## 34 nm As-doped Si (4×10²⁰ cm⁻³) on B-doped Si (5×10¹⁸ cm⁻³) after annealing at 1250 °C for 0.01 s with 3 times the interstitial concentration
Our DFT code (PBEsol) results
R_□: 162 Ω/sq
active dopant concentration at zero depth: 25.4 10¹⁹ cm⁻³

## Na2Sn(OH)6 (R-3)
r²SCAN+rVV10 results
volumetric mass density: 3.19 g/cc
decomposition energy ΔEd (compound minus competing phases): 9 meV/atom
cohesive energy per atom: 3.91 eV atom⁻¹
experiment: density 3 g/cm³ (hexagonal, single crystal)

## FePrSi (P4/nmm)
r2SCAN results
average volume per atom: 20.0 Å^3/atom

## ThLaB2C2 (C2/m)
r2SCAN results
formation energy from the elements: -0.51 eV atom⁻¹

## CdI2-type MgBr2 (P-3m1)
DD-RSH-CAM with spin-orbit coupling results
calculated bandgap energy: 7.06 eV
experiment: band gap 8.2 eV

## YTeCl (P21/m)
vdW-DF-cx results
formation energy from the elements: -1.81 eV atom⁻¹

## GeO (germanium monoxide) (Pnma), (100) face
band alignment in G0W0 (on r²SCAN's bands) results
IP (G0W0): 5.85 eV
depth of the G0W0 conduction band minimum below the vacuum level at the most stable surface: 3.36 eV

## Ac4KAsTe4 (R-3m)
r2SCAN results
formation energy from the elements: -1.79 eV atom⁻¹

## KNa2VO4 (I-42m)
PBEsol results
formation energy from the elements: -2.19 eV atom⁻¹

## Be-doped GaSb (10^18.85 cm⁻³) grown at 600 °C with an anion share of 0.5
VASP (PBEsol) results
remark: in holes, at the solubility limit
log10 of the maximum achievable doping in cm⁻³: 20.30

## tetragonal germanium arsenide, (110) face
r2SCAN results
vacuum work function: 4.47 eV

## CuI (P4/nmm)
r²SCAN+D4 results
formation energy from the elements: -0.16 eV atom⁻¹
experiment: CuI (F-43m): formation enthalpy -67.8 kJ/mol, or -0.351 eV/atom (298.15 K)

## ZnPbLi2O4 (I-4), (100) face
band alignment in G0W0 (on r²SCAN's bands) results
IP (G0W0): 8.73 eV
depth of the G0W0 conduction band minimum below the vacuum level at the most stable surface: 5.90 eV

## PtSr (P63/mmc), (20-21) face
PBE results
γ_surf: 0.77 J/m²

## Si: silicon with 2 P added and 3 Si removed, structure 256dfe
r2SCAN results
energy change from the start: 0.54 eV

## NaC2O2 (P21/c)
HSE06 results
calculated min. direct gap: 4.06 eV

## GaAs:Zn,O ([Zn] = 10^19 cm⁻³, [O] = 10^17.5 cm⁻³) grown at 875 °C with anion share 0.5
VASP (PBEsol with hybrid band edges) results
log10 p (cm^-3): 18.99
log₁₀ of the concentration of compensating charges in cm⁻³: 17.27
chemical potential excess over saturation: 0.771 eV

## Si with 39% Ge, doped with 10^19.33 cm⁻³ Ga, grown at 900 °C
VASP (PBEsol) results
log10 p (cm^-3): 19.33
log₁₀ of the solubility C_sol in cm⁻³: 20.56
chemical potential excess over saturation: -0.432 eV

## KLiSiF6 (F-43m)
r2SCAN results
volumetric mass density: 2.84 g/cc
decomposition energy ΔEd (compound minus competing phases): 36 meV/atom
cohesive energy per atom: 4.74 eV atom⁻¹

## Ru3Ni3ScP4 (Pm), (001) face
PET-MAD results
MLIP transition-state energy for CO dissociation on MLIP-relaxed structures: 0.60 eV
machine learning force field (MLFF) energy of nondissociative CO adsorption at MLFF-relaxed geometries: -1.98 eV
CO dissociation final-state energy EFS (adjacent fragments, ML potential energies and geometries): -2.33 eV

## H–Ge5Si1–H (strain ε = −1%, hole density ps = 5×10¹² cm⁻²)
VASP (PBE, rigid bands) results
Stark shift of Eg: -7 meV
gate voltage: 0.112 V
CET: 1.92 nm

## brown phase CuNd2BaO5
r2SCAN results
formation energy from the elements: -2.86 eV atom⁻¹

## NaKO (Cm)
r2SCAN results
volumetric mass density: 2.53 g/cc
cohesive energy per atom: 2.80 eV atom⁻¹

## Cd3Br2 (P-3m1), (01-11) face
r²SCAN+rVV10 results
E_vac − E_VBM: 5.39 eV